| Compound | Space group | System | Theory | Remark | Result |
|---|---|---|---|---|---|
| Sn3W2Se10 | C2/m, #12 | - | LDA | - | DOS within ~0.4 eV of EF 0.464 states/eV per atom |
| BiTiTa2 | Cmcm, #63 | - | PET-MAD-S 1.6 (machine-learned potential) | - | V/N 19.7 Å3/atom |
| Bi4Li3La3 | I-43d, #220 | - | GW (G0W0@r2SCAN) | - | theoretical electronic band gap 0.65 eV |
| Ga2Pt2ScAl | P-3m1, #164 | - | PET-MAD-S 1.6 (machine-learned potential) | - | elastic stiffness c44 14.92 GPa; Poisson's ratio (Voigt–Reuss–Hill average) 0.406; speed of sound (longitudinal, polycrystalline) 3.925 km s⁻¹; polycrystalline shear wave velocity 1.562 km s⁻¹; Debye temperature from elastic constants 208.4 K |
| InNi4Lu2Si3 | P-4m2, #115 | - | r2SCAN | doubtful | imaginary refractive index (589 nm) 2.418 |
| Al2CoIr2VTi2 | I222, #23 | - | r2SCAN | - | V/N 14.0 Å3/atom |
| RuLaSr2O6 | P4/mmm, #123 | - | PBEsol | - | total magnetic moment per atom 0.27 μB per atom |
| C2H2BClF3N | P-1, #2 | under 0.5 GPa | rVV10 | without LO-TO splitting | highest Γ-point phonon frequency 3070 1/cm |
| UGeSe | I4/mmm | - | LDA+SOC | - | theoretical electronic band gap 0.00 eV |
| AgKRbP | P21/m, #11 | - | r2SCAN | - | theoretical direct gap Eg,dir 1.471 eV |
| BiPbAu | P3m1, #156 | - | r2SCAN | - | unit-cell edge length a 4.482 angstrom; lattice constant c 5.091 angstrom; D_calc 11.50 g/cm³; average nearest-neighbour interatomic distance 2.863 angstrom; minimum first-shell distance around Au 2.830 angstrom; d_max from Au to its first coordination shell 2.930 angstrom |
| PtVTi2N | P4/mmm, #123 | biaxially strained by -0.5% in the (110) plane | OFR2 | - | V/N 12.8 Å3/atom |